Calculated properties

Task: estimate the DFT-PBEsol result for TaZr2MoP4 (Pmm2) (on the lattice of TaNb2MoP4).
Answer: resistivity at 300 K 89 μΩ cm

Q: What does optPBE-vdW give for CdPt2Ru (No. 123)?
A: The calculated band gap is 0.0 eV.

Q: What does DFT-PBEsol give for Al4As4CdS (No. 160) (biaxially strained by -0.75% in the (0001) plane)?
A: The lowest optical phonon at the zone centre (negative if imaginary) is 38.81 cm⁻¹, the mean lattice thermal conductivity at 300 K is 15.99 W/(m K), the lattice thermal conductivity across the c axis at 300 K is 20.21 W/(m K) and the mean lattice thermal conductivity at 300 K with a single isotope of each element is 16.20 W/(m K).

Q: What does MACE-MPA-0 (machine-learned potential) give for AlNiP (No. 216)?
A: The bulk modulus is 134 GPa.

Q: What does hybrid DFT (HSE06) give for GeSi (No. 146) (5 GPa)?
A: The calculated band gap is 0.0 eV.
Measurements on Si0.5Ge0.5 (alloy, amorphous) find an optical gap of 1.45 eV (film, hydrogenated a-Si,Ge:H, about 50 at.% Ge, glow discharge, Tauc plot).

Task: estimate the optB88-vdW result for BaIn2 (No. 191).
Answer: density of states within about 0.2 eV of the Fermi level 0.859 states/eV per atom and mean Fermi velocity 3.218 10⁵ m/s

Task: estimate the hybrid DFT (HSE06) result for FeNi6Sb (No. 65) (remark: doubtful).
Answer: lowest optical phonon at the zone centre (negative if imaginary) 99.04 cm⁻¹

Q: What does DFT-PBEsol give for silver tantalate (No. 167) (remark: doubtful: two programs disagree under PBEsol)?
A: The lowest optical phonon at the zone centre (negative if imaginary) is 38.20 cm⁻¹.

Q: What does DFT-PBEsol give for MgCd3O4 (P-43m)?
A: The Poisson's ratio (Hill average) is 0.405, the longitudinal speed of sound in a polycrystal is 4.866 km/s, the transverse speed of sound in a polycrystal is 1.948 km/s and the elastic Debye temperature is 265.9 K.

Task: estimate the DFT (LDA) result for HfO8Si2Sn (No. 119).
Answer: formation energy -3.1 eV per atom

Task: estimate the DFT (r2SCAN) result for beta-copper aluminum oxide.
Answer: lowest optical phonon at the zone centre (negative if imaginary) 63.80 cm⁻¹

Q: What does rVV10 give for Cl4NaOTa (No. 5) (biaxially strained by -2.4% in the (100) plane)?
A: The lattice constant b is 3.787 Å, the lattice constant c is 6.705 Å, the density is 3.935 g/cm³, the mean distance to the nearest neighbour is 2.345 Å, the shortest distance from O to its first shell of neighbours is 1.893 Å and the longest distance from O to its first shell of neighbours is 1.894 Å.

Q: What does Stillinger-Weber (force field) give for Cd3Se4TeZn2 (No. 8) (6 GPa)?
A: The volume is 24 Å³ per atom.

Q: What does PET-OMat-S (machine-learned potential) give for CdCo3O4 (R3m) (remark: not the ground state)?
A: The shear modulus (Hill average) is 24.41 GPa, the Young's modulus (Hill average) is 68.35 GPa, the elastic constant C11 is 151.8 GPa, the elastic constant C12 is 95.07 GPa, the elastic constant C13 is 85.53 GPa and the elastic constant C33 is 189.5 GPa.

Task: estimate the DFT-PBEsol result for PbCd2Se3 (Imm2).
Answer: volume 31 Å³ per atom

Q: What does DFT (r2SCAN) give for AuV2 (No. 2)?
A: The volume is 15 Å³ per atom.

Q: What does SevenNet-0 (machine-learned potential) give for CeScSi (I4/mmm)?
A: The lowest optical phonon at the zone centre (negative if imaginary) is 61.26 cm⁻¹.

Q: What does BLYP give for BiFe2O8Sb (No. 71) (uniaxial [100] strain of +0.8%)?
A: The net magnetic moment is 0.0 μB per atom.

Q: What does PET-MAD-S 1.6 (machine-learned potential) give for B2 AlPd (biaxially strained by -1.2% in the (001) plane) (remark: without LO-TO splitting)?
A: The highest zone-center phonon frequency is 244 cm⁻¹.

Task: estimate the DFT-PBEsol result for CdZn3S4 (R3m) (at 6 GPa) (remark: without LO-TO splitting).
Answer: highest zone-center phonon frequency 377 cm⁻¹

Q: What does mBJ give for BiOPSr4 (No. 107) (remark: doubtful)?
A: The hole mass (harmonic mean over directions) is 0.440 m_e.

Q: What does DFT (r2SCAN) give for Ga2MgSb4Si (No. 121) (remark: doubtful)?
A: The mean electron effective mass is 0.06 electron masses.

Q: What does DFT-PBEsol give for PdCuS2 (Pmna) (on the lattice of PtCuS2)?
A: The electron-phonon coupling constant λ is 0.233 and the electrons' mean free path at 300 K is 8.831 nm.

Task: estimate the DFT-PBEsol result for Ca2CuP2Pd (No. 187).
Answer: lowest optical phonon at the zone centre (negative if imaginary) 86.45 cm⁻¹, resistivity from phonons at 300 K (in the basal plane) 14.56 μΩ cm, electron-phonon coupling constant λ 0.284 and electrons' mean free path at 300 K 10.86 nm